| Formula | System | Method | Remark | Result |
|---|---|---|---|---|
| amorphous InGaZnO4 | O atom (of a hydroxyl; neighbours Zn at 2.04 Å (which has 4 O), In at 2.10 Å (4 O); H at 0.992 Å; 0.99 Å from the defect) at interstitial H (charge -1; as a hydroxyl; nearest metals Zn at 2.6 Å, Ga at 2.7 Å, In at 2.7 Å, Zn at 2.8 Å and Ga at 2.8 Å) | r2SCAN | not checked against measurements; a learned potential made the glass; metals trap two of the electrons, and in HSE06 such forms are almost never as stable as charge +1; without the cell's charged background, about 0.2 eV higher per unit of positive charge; with the core hole its sign may differ | initial-state oxygen 1s core-electron binding energy minus its mean value in the film without defects 0.45 eV; initial-state O 1s core-level binding energy shift relative to the same atom in the defect-free structure 0.08 eV |
| α-cristobalite SiO2(101) with 4.9 single silanols per nm² | etch step (*O)SiF3 + HF(g) → *OH + SiF4(g) (HF breaking the last Si-O back bond), 1.63 nm² cell | r²SCAN+rVV10 | - | length of the new oxygen–hydrogen bond in the reaction product 0.97 Å |